Computed values

RPBE on rescaled r²SCAN geometries run on Ni2Si (Pnma), He migration by the interstitial mechanism (remark: not checked against measurements; an unconverged hop may be higher) finished: diffusion barrier along [010] without ZPE correction = 0.37 eV, energy barrier for [010] diffusion with zero-point vibrational energy from r2SCAN = 0.32 eV